Simulation summary

formula & system & method & remark & result \\
\hline
clean Mo(110) surface & C atom (in C3H9Si; bonded to 3 H and Si, and to Mo of the surface; one of 2 alike) of the adsorbed product of the step SiHMe3 → SiMe3* + H*, surface coverage 0.89 nm⁻² & PBEsol ΔSCF on r2SCAN+rVV10 geometries & not checked against measurements; the product may have lower forms & core-level C 1s binding-energy shift (relative to C bonded to 3 H and Si in gaseous SiHMe3, after adding the adsorbate-free surface's work function) -1.29 eV \\
amorphous SiO2 with 4.1 OH per nm² & C atom (in a molecule with no bond to the surface; bonded to 2 C and F; one of 2 alike) of intact adsorbed hexafluorobutadiene, coverage 0.69 per nm² & PBEsol ΔSCF on r2SCAN+rVV10 geometries & not checked against measurements; one small patch, and a learned potential made the glass; the surface is metastable, as it has a lower form & core-level C 1s binding-energy shift (relative to C bonded to 2 C and F in gaseous C4F6) -0.81 eV \\
pristine RuAl(110) & C atom (in CH3; bonded to 3 H, and to Al and 2 Ru of the surface) of reacted Pt(MeCp)Me3 (split into C8H12Pt (on Al and Ru), CH3 (on Al and Ru) and H (on Ru)), surface coverage 1.00 nm⁻² & RPBE ΔSCF on r2SCAN+rVV10 geometries & not checked against measurements; other products may be lower & C 1s XPS chemical shift vs. C bonded to 3 H and Pt in gas-phase (MeCp)PtMe3 (adsorbate-free surface work function added) -0.52 eV \\
clean Ir(111) surface & C atom (bonded to H, O and 2 C) of intact adsorbed AlMe2(OiPr), surface coverage 0.98 nm⁻² & RPBE ΔSCF on r2SCAN+rVV10 geometries & not checked against measurements; partly dissociated, with a bond stretched by over 18% & core-level C 1s binding-energy shift (relative to C bonded to H, O and 2 C in gaseous AlMe2(OiPr), after adding the adsorbate-free surface's work function) -0.81 eV \\
4H-SiC(0001):OH (all top Si atoms singly terminated) & C atom (in C5H9N2, which has no bond to the surface; bonded to H and 2 N) of reacted 1,3-dimethylimidazol-2-ylidene (turned into C5H9N2 (with H from the slab, with no bond to the surface)), surface coverage 1.02 nm⁻² & r2SCAN ΔSCF on r2SCAN+rVV10 geometries & not checked against measurements; an idealized termination; other products may be lower & core-level C 1s binding-energy shift (relative to C bonded to 2 N in gaseous IMe) 2.53 eV; initial-state part of the C 1s shift (relative to C bonded to 2 N in gaseous IMe) 3.53 eV; final-state (screening) part of the C 1s shift (relative to C bonded to 2 N in gaseous IMe) -1.00 eV \\
H/Si(111) (1 ML, one H on each top Si) & C atom (in C2H5; bonded to 2 H and C, and to Si of the surface) of reacted C2H4 (turned into C2H5 (with H from the slab, on Si)), surface coverage 0.87 nm⁻² & r2SCAN ΔSCF on r2SCAN+rVV10 geometries & not checked against measurements; other products may be lower & C 1s XPS chemical shift referenced to the C atom bonded to C and 2 H in the free C$_2$H$_4$ molecule -2.05 eV; initial-state C 1s binding energy shift with respect to C bound to 2 H and another C in gaseous C$_2$H$_4$ 0.29 eV; C 1s BE shift due to final-state effects (ref. C bound to 2 H and C in C$_2$H$_4$ vapour) -2.34 eV \\
O-precovered Ru(0001) (0.25 ML, hcp sites, 2×2) & C atom (in C5H5; bonded to H and 2 C, and to Ru of the surface; C-C 1.42 to 1.46 Å, C-surface Ru 2.40 Å; one of 2 alike) of the adsorbed product of the step RuCp2 → Ru(C5H5)* + C5H5*, surface coverage 0.99 nm⁻² & PBEsol ΔSCF on r2SCAN+rVV10 geometries & not checked against measurements; the product may have lower forms & E$_B$(C 1s) + Φ(adsorbate-free surface) − E$_B$(C 1s, C bonded to H, 2 C and Ru in RuCp2 gas) -0.50 eV \\
hydroxylated ($\bar{1}$11) surface of monoclinic HfO$_2$ with 2.3 terminal and 2.3 bridging OH groups per nm² & C atom (in C7H9Ru; bonded to 2 H and 2 C) of the adsorbed product of the step O-H* + Ru(EtCp)(dmpd) → O-Ru(EtCp)* + Hdmpd (dmpd = 2,4-dimethylpentadienyl), surface coverage 0.76 nm⁻² & HSE06 ΔSCF on r2SCAN+rVV10 geometries & not checked against measurements; the product may have lower forms & core-level C 1s binding-energy shift (relative to C bonded to 2 H and 2 C in gaseous Ru(EtCp)(dmpd)) -0.19 eV \\
clean Cu(111) surface & C atom (bonded to 3 H and O) of intact adsorbed SiMe3(OMe), surface coverage 1.14 nm⁻² & PBEsol ΔSCF on r2SCAN+rVV10 geometries & not checked against measurements & core-level C 1s binding-energy shift (relative to C bonded to 3 H and O in gaseous SiMe3(OMe), after adding the adsorbate-free surface's work function) -1.15 eV \\
pristine TiN(100) & C atom (bonded to H and 2 C; one of 3 alike) of intact adsorbed benzaldehyde, surface coverage 0.86 nm⁻² & RPBE ΔSCF on r2SCAN+rVV10 geometries & not checked against measurements & core-level C 1s binding-energy shift (relative to C bonded to H and 2 C in gaseous benzaldehyde, 1.39 and 1.39 Å from its heavy neighbours, after adding the adsorbate-free surface's work function) -3.40 eV \\
hydroxyl-terminated α-Al$_2$O$_3$(0001) at a bridging OH coverage of 15.3 nm⁻² & C atom (in C2H6AlO3; bonded to 3 H and O) of the adsorbed product of the step O-AlMe2* + O3 → O-AlMe(OOOMe)* (earlier: AlMe3 monomer binds at O-H and loses Me as CH4), surface coverage 0.73 nm⁻² & HSE06 ΔSCF on r2SCAN+rVV10 geometries & not checked against measurements; the product may have lower forms & C 1s BE shift from the vapor-phase AlMe3 value for C with bonds to 3 H and Al 1.29 eV \\
Si0.5Ge0.5(100)-(2×1), with one H on each dimer atom & C atom (in C7H7O; bonded to 2 H, O and C) of reacted benzaldehyde (turned into C7H7O (with H from the slab, on Si)), coverage 0.82 per nm² & HSE06 ΔSCF on r2SCAN+rVV10 geometries & not checked against measurements; one random arrangement of the alloy; other products may be lower & core-level C 1s binding-energy shift (relative to C bonded to H, O and C in gaseous benzaldehyde) -2.10 eV \\
SiO2 on the polar faces of 4H-SiC & C atom (bonded to 4 Si at 1.86 to 1.90 Å; 3.1 Å from the defect's centre; 6.4 Å into the 4H-SiC from the interface at the Si face (0001) of 4H-SiC) at Si on C's site (charge 0; 6.4 Å into the 4H-SiC from the interface at the Si face (0001) of 4H-SiC) in a stack & r2SCAN ΔSCF on HSE06 geometries & atoms' shifts narrowly missed their lab check; one small model of the interface & C 1s binding energy minus its average over interior sites of the 4H-SiC without the defect -0.03 eV \\
bare (010) surface of NiSi (space group Pnma, b < a and b < c) & C atom (in CO; bonded to O, and to Ni of the surface) of reacted Cr(CO)6 (split into C5CrO5 (on Ni and Si) and CO (on Ni)), surface coverage 0.89 nm⁻² & r2SCAN ΔSCF on r2SCAN+rVV10 geometries & not checked against measurements; the thin slab distorts; the surface is metastable, as it has a lower form; other products may be lower & XPS chemical shift of C 1s vs. C bonded to O and Cr in the free Cr(CO)$_6$ molecule, corrected by adding the adsorbate-free surface's work function -2.70 eV; initial-state part of the C 1s shift (relative to C bonded to O and Cr in gaseous Cr(CO)6, after adding the adsorbate-free surface's work function) -0.14 eV; final-state (screening) part of the C 1s shift (relative to C bonded to O and Cr in gaseous Cr(CO)6, after adding the adsorbate-free surface's work function) -2.56 eV \\
bare Al(111) & C atom (in C2H6Si; bonded to 3 H and Si; one of 2 alike) of the adsorbed product of the step SiMe3* → SiMe2* + Me* (earlier: SiMe3(NMe2) dissociates at its bond to NMe2), coverage 0.91 per nm² & r2SCAN ΔSCF on r2SCAN+rVV10 geometries & not checked against measurements; the product may have lower forms & C 1s core-level shift vs. C bound to 3 H and Si in gas-phase DMATMS after adding the work function of the adsorbate-free surface -1.77 eV; initial-state shift ΔE$_{init}$(C 1s) relative to C bonded to 3 H and Si in a free SiMe3(NMe2) molecule, corrected by adding the work function of the slab without adsorbate 0.65 eV; C 1s binding energy shift due to final-state screening (reference: carbon attached to 3 H and one Si in an isolated SiMe3(NMe2) molecule, after addition of the work function of the surface without adsorbate) -2.42 eV \\
pristine NiAl(110) & C atom (bonded to 3 H and C; one of 4 alike) of intact adsorbed Si(OEt)4, surface coverage 1.08 nm⁻² & PBEsol ΔSCF on r2SCAN+rVV10 geometries & not checked against measurements; partly dissociated, with a bond stretched by over 18%; the hole is probably overscreened in this small cell & core-level C 1s binding-energy shift (relative to C bonded to 3 H and C in gaseous Si(OEt)4, after adding the adsorbate-free surface's work function) -0.62 eV \\